Calculated properties

Within HSE06 on r2SCAN geometries, an O atom (bonded to 1 In, 1 Ga and 1 Zn; 3.07 Å from the defect) at an O vacancy holding one H (charge +1; as H on metal; the missing O was bonded to 2 In and 1 Zn; nearest metals In at 2.0 Å, In at 2.2 Å, Zn at 2.6 Å, Ga at 3.4 Å and Ga at 3.6 Å) in amorphous InGaZnO4 (remark: such values missed their lab check; a learned potential made the glass; includes a lasting rearrangement of the glass) is found to have a quadrupole coupling C_Q of ¹⁷O of 5.24 MHz.
Within ωB97M-V/SMD//B3LYP-D4, H2PO4⁻-assisted hydrolysis of the Si–N bond in Si(NH2)2(OH)-NHSiH3 (a silicon nitride cluster model) in aqueous solution (3 further explicit waters, etchant at 1 mol/L, associative path) (remark: this method missed its lab check) is found to have an electronic energy of the reactant complex relative to the separated reactants of -55.0 kJ/mol, an electronic energy of the first transition state relative to the separated reactants (Si-O forms) of -27.9 kJ/mol, an electronic energy of the first intermediate relative to the separated reactants (adduct) of -104.2 kJ/mol, an electronic energy of the second transition state relative to the separated reactants (2 H transfers) of -50.4 kJ/mol, an electronic energy of the second intermediate relative to the separated reactants (adduct) of -108.2 kJ/mol and an electronic energy of the third transition state relative to the separated reactants (Si-O forms) of -68.9 kJ/mol.
the gas-phase dissociative electron attachment e⁻ + Zn(NHtBu) → Zn + NHtBu⁻ was studied in ωB97M-V//ωB97X-D3(BJ) (remark: not checked against measurements), where its thermochemical threshold energy at 0 K equals 0.00 eV.
Within r2SCAN+rVV10, Pca2₁ ZrO2 with In on 12.5% and Ta on 12.5% of the cation sites (stress-free, one quasi-random Zr24In4Ta4O64 cell, uniform polarization reversal with the polar and spacer layers swapping roles) is found to have a mean travel of the anions relative to the cations of 0.571 Å and an effective charge of an anion over its travel of -1.96 e.
Within PBEsol on rescaled r2SCAN geometries (VASP), interstitial Na at the single Shockley stacking fault (3,1) on (0001) in SiC (space group P63mc) (4H polytype, Zhdanov numbers counted towards the Si face, charge +1, relative to its lowest site in the bulk on the polar fault's lower-energy side) (remark: not checked against measurements; uncertain by about 0.005 eV from the potential step across the fault) is found to have a site energy (2.2 Å from the fault's middle towards the anion face, beside 4 C) of 1.339 eV and a site energy (5.0 Å from the fault's middle towards the cation face, beside 3 C and 3 Si) of 0.007 eV.
Within PBEsol ΔSCF on r2SCAN+rVV10 geometries, a C atom (bonded to O and 2 C, and to Si of the surface) of intact adsorbed hexafluoroacetylacetone (enol) on clean (001) face of TiSi2 in the C54 structure (coverage 0.64 per nm²) (remark: its lab check passed, but had no case like this; the thin slab distorts; the surface is metastable, as it has a lower form) is found to have a core-level C 1s binding energy (from the Fermi level, calibrated to one measured line) of 286.88 eV.
Within DFT (PBEsol), B at the Σ5 (210)[001] symmetric tilt grain boundary in bcc Mo (one solute atom per 0.89 nm²) (remark: the same calculation in r2SCAN missed its lab check) is found to have a segregation energy from an interstitial site in bulk Mo (negative if bound) (most stable site) of -3.24 eV.
Within transition-state theory with Eckart tunneling on PBE0-D3(BJ)//ωB97X-D3(BJ), the gas-phase oxidative addition Ru(dmbd)(CO)2 + HCl → RuH(dmbd)Cl(CO)2 (dmbd: 2,3-dimethylbutadiene) (remark: the same calculation in ωB97M-V missed its lab check on rates; part of the path wasn't followed, so the barrier may be higher; one step's saddle wasn't found in DFT; overstated, as the saddle lies below the reactants; may be far slower at low pressure) is found to have a log10 of the rate constant in cm³ molecule⁻¹ s⁻¹ (100 °C, high-pressure limit) of -10.1, a log10 of the rate constant in cm³ molecule⁻¹ s⁻¹ (200 °C, high-pressure limit) of -10.8, a log10 of the rate constant in cm³ molecule⁻¹ s⁻¹ (300 °C, high-pressure limit) of -11.2 and a log10 of the rate constant in cm³ molecule⁻¹ s⁻¹ (400 °C, high-pressure limit) of -11.5.
Within DFT (r2SCAN), an In atom (bonded to 6 O; to 5 O without the defect; 2.78 Å from the defect) at an O vacancy holding two H (charge +2; as one H on metal and a hydroxyl; the missing O was bonded to 4 In; nearest metals In at 2.0 Å, In at 2.1 Å, In at 2.4 Å, In at 2.6 Å and In at 3.5 Å) in amorphous In-Zn oxide (In:Zn = 1:1) (remark: such values missed their lab check, which had only other elements; a learned potential made the glass) is found to have a quadrupole coupling C_Q of ¹¹⁵In of 286 MHz and a field-gradient asymmetry η of 0.39.
An In atom (bonded to 5 O; 3.77 Å from the defect) at an O vacancy (charge +2; the missing O was bonded to 3 In; nearest metals In at 2.2 Å, In at 2.4 Å, In at 2.6 Å, In at 3.2 Å and In at 3.6 Å) in amorphous In2O3 was studied in LAK on r2SCAN geometries (remark: such values missed their lab check, which had only other elements; a learned potential made the glass), where its quadrupole coupling C_Q of ¹¹⁵In equals -198 MHz.
Within harmonic transition-state theory on rev-vdW-DF2, the reaction Ir(acac)(CO)2* + H* → Ir(CO)2* + Hacac* on Ir(211) (Hacac: acetylacetone (enol), acac: acetylacetonate) (remark: this method missed its lab check on barriers) is found to have a log10 of the forward rate constant in s⁻¹ (200 °C, per site at unit coverages) of -6.4, a log10 of the forward rate constant in s⁻¹ (300 °C, per site at unit coverages) of -2.9, a log10 of the forward rate constant in s⁻¹ (400 °C, per site at unit coverages) of -0.5 and a log10 of the backward rate constant in s⁻¹ (300 °C, per site at unit coverages) of -2.3.
Within DFT (PBEsol), polar orthorhombic ZrO2 (space group 29) with cation-site Ga at 6.25% and compensating O vacancies on 1.56% of the O sublattice ((111) film at +2% biaxial strain, one quasi-random Zr30Ga2O63 cell) (remark: not checked against measurements) is found to have a theoretical band gap (counting any defect levels) of 3.54 eV.
Within HSE06-D3(BJ)//r2SCAN+rVV10, the reaction O-H* + Ru(EtCp)(dmpd) → O-Ru(dmpd)* + EtCpH (first ligand exchange; dmpd = 2,4-dimethylpentadienyl) on α-cristobalite SiO2(101) with 4.9 single silanols per nm² (1.63 nm² cell) (remark: not checked against measurements) is found to have an adsorption energy before reaction (negative if bound) of -1.17 eV, a reaction energy (from the separated reactants to the separated products) of 1.62 eV, a reaction energy (from the separated reactants to the separated products, at the best site found) of 1.28 eV, a reaction energy (from the separated reactants to the adsorbed products, before desorption) of 0.11 eV and a desorption energy of the gaseous product of 1.51 eV.
Within hybrid DFT (HSE06), Zr-site Mn (MnZr) in baddeleyite (ZrO2) (with the pure elements as reservoirs) (remark: a hybrid suits this metal reservoir poorly; not checked against measurements) is found to have a formation energy with Fermi level at valence band top (charge -2) of 11.31 eV.
Within B2GP-PLYP-D3(BJ)//ωB97X-D3(BJ), the formation of the loosely bound complex ClCO⁻ and a free H atom by DEA to HCOCl in the gas phase (remark: not checked against measurements) is found to have a thermochemical threshold energy at 0 K of 0.44 eV.
Within r2SCAN on HSE06 geometries, the Ta interstitial (Ta_{i}) in Si (charge +2, spin 3/2, about Td symmetry, nucleus: Si with 4 Si at 2.35 to 2.44 Å and 1 Ta at 2.79 Å, 2.79 Å from the atom with the most spin, mean of 6 alike) (remark: sensitive to the k-mesh) is found to have a net spin on the atom (in its Voronoi cell) of 0.137 electrons.
a normal As-As bond close to the interface between Al2O3 and the As-terminated In0.5Ga0.5As(001) surface (1.2 Å into the In0.5Ga0.5As from interface 2, the lower As-terminated (001) face of In0.5Ga0.5As against Al2O3, total charge +1, reaction: among the atoms of As-H-As, a step that breaks As-As and As-H and forms As-As and O-H) was studied in HSE06 + transition-state theory with a kT/h prefactor (remark: one path at one site in one model; a more direct path may be much lower; more than one step, with one saddle converged; not checked against measurements), where its log10 of the zero-point-corrected forward rate per second (at 125 °C) equals -9.4, its log10 of the zero-point-corrected forward rate per second (at 400 °C) equals -0.1, its log10 of the zero-point-corrected reverse rate per second (at 125 °C) equals 5.7 and its log10 of the zero-point-corrected reverse rate per second (at 400 °C) equals 8.9.
an intermediate of the gas-phase oxidative addition Ru(cod)(CO)2 + H2 → RuH2(cod)(CO)2 (singlet, with both the old and the new bonds; cod: 1,5-cyclooctadiene) was studied in r2SCAN-D4//ωB97X-D3(BJ) (remark: not checked against measurements), where its enthalpy at 298 K relative to the separated reactants equals -45.4 kJ/mol.
Within LAK on r2SCAN geometries, an O atom (bonded to 2 Ga and 1 Zn; to 1 In and 2 Ga without the defect; 4.00 Å from the defect) at interstitial H (charge +1; as a hydroxyl; nearest metals Zn at 2.3 Å, Zn at 2.4 Å, In at 2.6 Å, In at 2.6 Å and In at 2.8 Å) in amorphous 3:1:2 indium-gallium-zinc oxide (remark: such values missed their lab check; a learned potential made the glass) is found to have a quadrupole coupling C_Q of ¹⁷O of 3.92 MHz.
interstitial hydrogen near the interface between amorphous Hf0.5Zr0.5O2 and the underlying amorphous SiO2 (4.5 Å into the amorphous Hf0.5Zr0.5O2 from interface 1, bonded to 1 O at charge +2, bonded to 1 Hf + 1 Zr at charge -2) was studied in TASK (remark: one site in one model; a metastable level in HSE06; the H stays a proton, with its electrons on the stack's own atoms; its depth differs with its charge; the same calculation in HSE06 missed its lab check), where its transition level above valence band of amorphous Hf0.5Zr0.5O2 (0/-1) equals 1.97 eV.
The reaction Hf(HCOO)4* → Hf vacancy + Hf(HCOO)4(g) at a top Hf atom (originally bonded to 6 F) on HfF4(100) slab (1.52 nm² cell) was studied in r2SCAN+rVV10 (remark: not checked against measurements; a state may be metastable), where its desorption energy of the etch product equals 4.89 eV.
An F atom (bonded to Mo; F-Mo 1.86 Å) of intact adsorbed MoF6 on clean Co(0001) surface (coverage 1.19 per nm²) was studied in r2SCAN on r2SCAN+rVV10 geometries (remark: at best metastable, as a reacted form is lower), where its Bader charge of F (ground state) equals -0.58 e.
Within r2SCAN on r2SCAN+rVV10 geometries, the reaction P=O + HF → P(F)-OH of one molecule with one P=O bond in borophosphosilicate glass with a 3:2:14 molar ratio of boron to phosphorus to silicon (model composition Si28B6P4O75) (at one 1.45 Å bond picked for a low transition state, with the attacked P bonded to 4 O, and the double bond's O to 1 P) (remark: barely checked against measurements; the glass is a bond-switching model; other bonds change too; probably about 0.2 eV too low, to judge by coupled cluster on molecules; the highest of 2 saddles; a higher saddle may lie on the way) is found to have a transition-state energy (relative to the free gas and the empty glass) of 0.24 eV and an activation barrier (from the molecule's lowest state beside the bond) of 0.79 eV.
Within ωB97M-V/SMD//B3LYP-D4, the first transition state in the aqueous cleavage of the Si-C bond of Si(NH2)3-CH2SiH3 (a cluster model of SiCN) by acid hydrolysis with H3O⁺ (3 further explicit waters, etchant at 1 mol/L, associative path; at this point: Si-O forms and 2 H transfers) is found to have a Si-C Wiberg bond order (bond to the leaving group) of 0.79, an intrinsic atomic orbital charge on the central Si of 1.67 e, an intrinsic atomic orbital charge on the leaving C of -1.11 e and a Si-O Wiberg bond order (forming bond) of 0.38.
SiH3N(CH3)2* dissociation to SiH2N(CH3)2* + H* over the hexagonal MoSi2(10-11) surface with Si termination was studied in rev-vdW-DF2, where its Si-H distance in the transition state (breaking bond) equals 1.56 Å, its magnitude of the transition state's imaginary frequency (rigid slab) equals 117 cm-1, its net Bader charge on the adsorbate in the transition state equals -0.26 e and its zero-point correction to the forward barrier equals -0.03 eV.
Within r2SCAN+rVV10 on rescaled rev-vdW-DF2 geometries, outward diffusion of O at the Si-terminated NiSi2(111) surface (2.0 O atoms/nm², from its most stable site 2.58 to 5.16 Å deep to that up to 2.58 Å deep) (remark: not checked against measurements; a whole plane shifted sideways, so it may depend on the slab's size) is found to have an overall barrier (without zero-point energy) of 0.91 eV.
the conversion of HF and GeF(GeH3)3 to GeF2(GeH3)2 and GeH4 in an aqueous medium (undissociated molecules at 1 mol/L in pure water, no explicit solvent) was studied in LC-ωPBE-D3(BJ)/SMD//B3LYP-D4 (remark: checked against only a few measurements; the continuum hydrates HF too weakly), where its Gibbs energy of reaction at 25 °C equals -34.6 kJ/mol.
Within r2SCAN+rVV10//rev-vdW-DF2, the NH2 adlayer on the Ni/Si-terminated NiSi(010) surface (b < a < c) (1.16 nm² cell) (remark: not checked against measurements; the surface itself rearranges; at best metastable in rev-vdW-DF2; the program warned about an electronic state; may be far too high, as forms that rebuild the surface were set aside) is found to have a mean formation energy per adsorbate (13.9 per nm², against NH3(g) and H2(g)) of -0.21 eV.
Within HISS, N-site Si (SiN) in gallium nitride GaN (net spin 0 μB at charge +3 and 1 μB at charge +2) (remark: it has rearranged away from the named sites; one charge is never the lowest (negative U); the same atoms are lower as another defect; such values missed their lab check) is found to have a relaxation energy (charge +3, from the geometry of charge +2) of 0.68 eV, a Huang Rhys factor (charge +3, from the geometry of charge +2) of 22, an effective phonon energy (charge +3, along the +3/+2 configuration coordinate) of 26 meV, a relaxation energy (charge +2, from the geometry of charge +3) of 0.70 eV, a Huang Rhys factor (charge +2, from the geometry of charge +3) of 22 and an effective phonon energy (charge +2, along the +3/+2 configuration coordinate) of 26 meV.
Within RPBE ΔSCF on r2SCAN+rVV10 geometries, an N atom (bonded to C and Mo; one of 2 alike) of gaseous bis(tert-butylimido)bis(dimethylamido)molybdenum (Mo(NtBu)2(NMe2)2) (isolated molecule) (remark: its lab check passed, but lacked some of these elements) is found to have a core-level N 1s binding energy (from the vacuum level, calibrated to one measured line) of 401.99 eV and a core-level N 1s binding-energy shift (relative to N bonded to 3 H in gaseous NH3) of -3.53 eV.
the reaction Mo(NH3)F3* → Mo(NH3)F2* + F* on Mo/N-terminated β-Mo2N(001) was studied in optB88-vdW//rev-vdW-DF2 (remark: this method puts whole depositions too far uphill), where its reaction energy (each species adsorbed separately) equals -0.09 eV.
Within PBEsol on r2SCAN geometries, the (0001) intrinsic stacking fault with ...ABABCBCB... stacking in hexagonal Ti (space group P63/mmc, no. 194) (under 2% compressive biaxial strain in the plane) (remark: not checked against measurements) is found to have a fault energy of 178 mJ/m².